DFT results

- gas-phase reaction Hf(CH3O)(MeCp)2(CH3) + SiH3NHSiH3 → Hf(N(SiH3)2)(MeCp)2(CH3) + CH3OH, second reactant: a molecular model of an imide bridge; surface modeled: silicon nitride: r2SCAN-D4//ωB97X-D3(BJ) (remark: not checked against measurements) singlet TS enthalpy relative to isolated reactants (T = 298 K) 52.6 kJ mol⁻¹
- the gas-phase reaction Ru(EtCp)Me(CO)2 + SiH4 → Ru(EtCp)H(CO)2 + SiH3Me: PBE0-D3(BJ) (remark: not checked against measurements; oxidative addition wasn't searched) apparent enthalpy barrier of the single step at 298 K, relative to infinitely separated reactants 204.8 kJ mol⁻¹, S(TS) − ΣS(separated reactants) at 298 K and 1 bar, one step -140 J/(mol K)
- gas-phase reaction Hf(N(CH3)2)3Cp + Si(NH2)4 → Hf(NHSi(NH2)3)(N(CH3)2)3 + CpH, second reactant: a molecular model of an amino group; surface modeled: silicon nitride: ωB97M-V//ωB97X-D3(BJ) (remark: not checked against measurements; another of the model's groups binds in the highest saddle, which may lie too low) singlet TS enthalpy relative to isolated reactants (T = 298 K) 70.3 kJ mol⁻¹
- the gas-phase reaction Al(CH3CH(CH2)CH3)I2 → Al(CH3)I2 + CH3CHCH2: r2SCAN-D4//PBE0-D3(BJ) (remark: the same calculation in ωB97M-V missed its lab check on main-group barriers) single-step activation enthalpy at 298 K 131.6 kJ mol⁻¹
- gas-phase oxygen transfer RhCp + N2O → RhOCp + N2: PBE0-D3(BJ)//ωB97X-D3(BJ) (remark: the same calculation in ωB97M-V missed its lab check on activation energies) enthalpic barrier at 298 K from infinitely separated reactants along the triplet reaction path -23.0 kJ mol⁻¹
- gas-phase reaction cyclo[CH(SiCl3)CHCHCHCH] → cyclo[C(SiCl2)CHCHCHCH] + HCl: ωB97M(2)//PBE0-D3(BJ) (remark: the same calculation in ωB97M-V missed its lab check on main-group barriers; the saddle lies below the separated products) single-step activation enthalpy at 298 K 298.2 kJ mol⁻¹
- gas-phase reaction P(OEt)3 → P(OH)(OEt)2 + C2H4: ωB97M-V//PBE0-D3(BJ) (remark: not checked against measurements) single-step enthalpy barrier at 298 K 248.3 kJ mol⁻¹, single-step barrier height in Gibbs free energy at 298 K and 1 bar 249 kJ mol⁻¹, single-step barrier height in Gibbs free energy at 500 K and 1 bar 249 kJ mol⁻¹, single-step barrier height in Gibbs free energy at 700 K and 1 bar 248 kJ mol⁻¹
- gas-phase reaction CH3CH2SH + cyclo[CH2SiH2CH2SiH2] → CH3CH2SSiH2CH2SiH2CH3, second reactant: a molecular model of a carbosilane ring of two Si; surface modeled: a low-k organosilicate: r2SCAN-D4//ωB97X-D3(BJ) (remark: not checked against measurements) singlet TS enthalpy relative to isolated reactants (T = 298 K) 143.0 kJ mol⁻¹
- gas-phase reaction HF + Si(NH2)(OSiH3)3 → NH3 + SiF(OSiH3)3, second reactant: a molecular model of an amino group on oxide; surface modeled: silicon oxynitride: CCSD(T)//ωB97X-D3(BJ) (remark: not checked against measurements) singlet TS enthalpy relative to isolated reactants (T = 298 K) 18.4 kJ mol⁻¹
- metathesis reaction WF₆ + SiH₂Cl₂ → WClF₅ + SiH₂ClF in the gas phase: PW6B95-D3(BJ)//ωB97X-D3(BJ) (remark: not checked against measurements) singlet TS enthalpy relative to isolated reactants (T = 298 K) 111.1 kJ mol⁻¹
- the gas-phase protolysis Ni(tmeda)Cl2 + HCOOH → Ni(tmeda)(HCOO)Cl + HCl, tmeda: tetramethylethylenediamine: r2SCAN-D4//ωB97X-D3(BJ) (remark: the same calculation in ωB97M-V missed its lab check on activation energies; the saddle lies below the separated products) enthalpic barrier at 298 K from infinitely separated reactants along the triplet reaction path -0.8 kJ mol⁻¹
- the gas-phase reaction B(OMe)3 + HF → BF(OMe)2 + MeOH: ωB97M-V//PBE0-D3(BJ) (remark: not checked against measurements; the barrier from the reactants' complex may be much higher) apparent enthalpy barrier of the single step at 298 K, relative to infinitely separated reactants 66.2 kJ mol⁻¹, apparent Gibbs free energy barrier of the single step at 298 K and 1 bar, relative to infinitely separated reactants 107 kJ mol⁻¹, apparent Gibbs free energy barrier of the single step at 500 K and 1 bar, relative to infinitely separated reactants 135 kJ mol⁻¹, apparent Gibbs free energy barrier of the single step at 700 K and 1 bar, relative to infinitely separated reactants 163 kJ mol⁻¹
- the gas-phase reaction Al(CH3)ClI → AlCl + CH3I: PBE0-D3(BJ) (remark: the same calculation in ωB97M-V missed its lab check on main-group barriers) single-step activation enthalpy at 298 K 378.1 kJ mol⁻¹, S(TS) − S(reactants) at 298 K and 1 bar, single step -5 J/(mol K)
- gas-phase reaction ZnH(NHtBu) → ZnH(NH2) + Me2C=CH2: r2SCAN-D4//PBE0-D3(BJ) (remark: not checked against measurements) single-step enthalpy barrier at 298 K 258.6 kJ mol⁻¹
- the gas-phase ligand exchange MoH2Cp2 + Al(CH3)2Cl → MoHCp2Cl + AlH(CH3)2: PW6B95-D3(BJ)//ωB97X-D3(BJ) (remark: not checked against measurements; the saddle lies below the separated products) singlet TS enthalpy relative to isolated reactants (T = 298 K) 77.9 kJ mol⁻¹
- gas-phase reaction NbBr5 + NH3 → NbBr4(NH2) + HBr: r2SCAN-D4//PBE0-D3(BJ) (remark: not checked against measurements; the saddle lies below the separated products; the barrier from the reactants' complex may be much higher) apparent enthalpy barrier of the single step at 298 K, relative to infinitely separated reactants 27.7 kJ mol⁻¹
- gas-phase reaction B(NEtMe)3 + HF → BF(NEtMe)2 + HNEtMe: CCSD(T)//PBE0-D3(BJ) (remark: not checked against measurements; the barrier from the reactants' complex may be much higher) apparent enthalpy barrier of the single step at 298 K, relative to infinitely separated reactants 48.9 kJ mol⁻¹
- gas-phase reaction V(NtBu)(OiPr)3 → V(NtBu)(OH)(OiPr)2 + propene: PBE0-D3(BJ) (remark: not checked against measurements) single-step enthalpy barrier at 298 K 248.6 kJ mol⁻¹, molar entropy of activation for one step at 298 K and 1 bar 17 J/(mol K)
- the gas-phase reaction Se(NEtMe)2 → SeH(NEtMe) + MeN=CHMe: ωB97M(2)//PBE0-D3(BJ) (remark: not checked against measurements) single-step enthalpy barrier at 298 K 192.5 kJ mol⁻¹
- gas-phase reaction HfI4 + SiH3OH → Hf(OSiH3)I3 + HI, second reactant: a molecular model of a lone silanol, in its smallest model; surface modeled: silica: CCSD(T)//ωB97X-D3(BJ) (remark: not checked against measurements; its basis overbinds saddles with such heavy atoms, so the barrier is probably too low) singlet TS enthalpy relative to isolated reactants (T = 298 K) -4.1 kJ mol⁻¹
- gas-phase reaction Al(CH3CH(CH2)CH3)2Br → AlH(CH3CH(CH2)CH3)Br + CH3C(CH2)CH3: ωB97M(2)//PBE0-D3(BJ) (remark: the same calculation in ωB97M-V missed its lab check on main-group barriers) single-step activation enthalpy at 298 K 114.3 kJ mol⁻¹
- metathesis reaction Si(CH₃)₄ + SiH₂Cl₂ → SiCl(CH₃)₃ + SiH₂ClCH₃ in the gas phase: PW6B95-D3(BJ)//ωB97X-D3(BJ) (remark: not checked against measurements) singlet TS enthalpy relative to isolated reactants (T = 298 K) 210.0 kJ mol⁻¹
- gas-phase reaction AsH2(NMe2) → AsH3 + MeN=CH2: PBE0-D3(BJ) (remark: not checked against measurements) single-step enthalpy barrier at 298 K 324.2 kJ mol⁻¹, molar entropy of activation for one step at 298 K and 1 bar -4 J/(mol K)
- the gas-phase reaction Mo(MeCp)(CO)2(NO) + H2 → MoH(CO)2(NO) + MeCpH: PBE0-D3(BJ) (remark: not checked against measurements; the saddle lies below the separated products; oxidative addition wasn't searched) apparent enthalpy barrier of the single step at 298 K, relative to infinitely separated reactants 217.4 kJ mol⁻¹, S(TS) − ΣS(separated reactants) at 298 K and 1 bar, one step -105 J/(mol K)